Computed values

We ran r2SCAN+rVV10 on cubic Fe3O4 (100) deposited on C49 ZrSi2 (010) and found that its work of interfacial separation is 2.06 J/m^2, its minimum interfacial distance is 2.05 Å and its ΔΦ (film relative to the substrate) is -0.13 eV. When tetragonal CuAlSe2 (101) on an orthorhombic CaNb2O4 (100) substrate is calculated with r2SCAN+rVV10 with HSE06 band edges, the VBM of the film relative to the substrate is -0.74 eV and the CBM of the film relative to the substrate is -0.52 eV. When the quartz-type SiO2 (0001)–Ta (110) interface is calculated with r2SCAN+rVV10 with HSE06 band edges, the n-type SBH is 2.46 eV. We ran r2SCAN+rVV10 on Pnma CaZrO3(010) on Fm-3m Pt(100) (remark: an idealized interface; this method failed its lab check) and found that its inverse interface capacitance (electronic response only) is -2.0 m²/F and its extra SiO₂-equivalent thickness with electronic screening only is -0.7 Å. When tetragonal TiH2 (101) deposited on orthorhombic antiperovskite Ba3GeO (010) is calculated with r2SCAN+rVV10 (remark: this method failed a lab check: work of separation), the work of interfacial separation is 0.85 J/m^2. When monoclinic TaSe3 (10-1) deposited on cubic TaN (100) is calculated with r2SCAN+rVV10, the work of interfacial separation is 0.91 J/m^2, the minimum interfacial distance is 2.54 Å and the ΔΦ (film relative to the substrate) is 2.08 eV. We ran r2SCAN+rVV10 with HSE06 band edges on defect chalcopyrite ZnAl2Se4 (100) on a cubic GaP (100) substrate and found that its VBM of the film relative to the substrate is -1.74 eV and its CBM of the film relative to the substrate is -0.72 eV. We ran r2SCAN+rVV10 on Pd(111) on Sr2TiO4(001) (K2NiF4 structure) (remark: this method failed a lab check: a work of adhesion's change between two substrates) and found that its work of separation (WoS) is 1.12 J/m^2, its work of adhesion (capped at twice the metal surface energy) is 1.12 J/m^2 and its equilibrium contact angle is 114 degrees. We ran r2SCAN+rVV10 on trigonal SiO2 (10-10) deposited on tetragonal TiAl (101) (remark: this method missed its lab check) and found that its optical dielectric constant of the film along the surface normal is 2.43. When I4/mcm Ni2B(101) on I4/mmm KrF2(101) is calculated with r2SCAN+rVV10, the minimum interfacial distance is 1.92 Å and the interface dipole Δ is -0.85 eV. We ran r2SCAN+rVV10 on cubic MgPd (110) deposited on tetragonal AgGaS2 (110) and found that its minimum interfacial distance is 2.43 Å and its interface dipole Δ is -0.86 eV. When Pm-3m ErMg(110) on Pmc21 InGaN2(100) [wurtzite (11-20)] is calculated with r2SCAN+rVV10 with HSE06 band edges (remark: this method failed a lab check: a barrier's change between two metals on one substrate; 4f levels left out), the n-type SBH is -0.33 eV and the p-type SBH is 1.92 eV. When P63/mmc Co(10-10) on P4/mbm YB4(100) is calculated with r2SCAN+rVV10, the work of interfacial separation is 3.44 J/m^2, the minimum interfacial distance is 2.06 Å and the ΔΦ (film relative to the substrate) is 1.01 eV. When Cl in Ru at 400 K is calculated with r2SCAN, the Gibbs energy of GB segregation is -1.812 eV, the E_seg at the most stable site is -2.035 eV and the solute-induced volume change ΔV per solute atom is 3.781 Å^3. We ran r2SCAN+rVV10 on cubic HfRu (110) deposited on orthorhombic perovskite NaMgF3 (001) (remark: this method failed a lab check: work of separation) and found that its work of interfacial separation is 1.20 J/m^2. When rhombohedral Bi2Se3 (0001) deposited on cubic CdSe (111)A is calculated with r2SCAN+rVV10, the work of interfacial separation is 0.32 J/m^2, the minimum interfacial distance is 2.43 Å and the interface dipole Δ is 0.59 eV. We ran r2SCAN+rVV10 on orthorhombic Ca2SnO4 (111) deposited on orthorhombic SrN6 (113) and found that its work of interfacial separation is 0.84 J/m^2, its minimum interfacial distance is 2.41 Å and its interface dipole Δ is -0.39 eV. When orthorhombic P (010) on a rhombohedral Bi2Se3 (0001) substrate is calculated with r2SCAN+rVV10 with HSE06 band edges, the VBM of the film relative to the substrate is 1.08 eV. When P4/mbm V3B2(100) on P63/mmc Cr2AlC(10-10) is calculated with r2SCAN+rVV10, the work of interfacial separation is 3.65 J/m^2, the minimum interfacial distance is 2.05 Å and the ΔΦ (film relative to the substrate) is -0.29 eV. When the W2C (111)–Ir (111) interface is calculated with r2SCAN+rVV10 (remark: this method failed its lab check), the work of separation (WoS) is 4.31 J/m^2, the work of adhesion (capped at twice the metal surface energy) is 4.31 J/m^2 and the equilibrium contact angle is 61 degrees. We ran HSE06 on interstitial Cl at the TiN(001)/Si(001) interface (1.35×10¹⁴ per cm²) (remark: the contact is strongly strained; a lone dopant may differ; an idealized interface; the same calculation in r2SCAN failed its lab check) and found that its E_rel of an interstitial in bulk Si vs. the main interface site is 3.42 eV, its energy of the substitutional solute in the first atomic layer on the Si side, relative to the primary interface site is 0.05 eV, its ΔE (interface interstitial minus main interface site) is 0.00 eV and its ΔE (interstitial in TiN interior minus main interface site) is 10.29 eV. We ran r2SCAN+rVV10 with HSE06 band edges on Fm-3m Rh2P(110) on Pnma Ca2GeO4(010) (remark: this method failed a lab check: a barrier's change between two metals on one substrate) and found that its n-type SBH is 1.88 eV and its p-type SBH is 3.58 eV. We ran r2SCAN+rVV10 on the Ta2C (01−11)–RuAl (110) interface and found that its interlayer distance at the interface is 2.21 Å. When the interface between crystalline Zr3TaN4 and a-Al2O3, interfacial oxygen 4.5 nm⁻² is calculated with r2SCAN (remark: a learned potential made the glass), the work function of the metal surface exposed by separating the interface is 5.349 eV.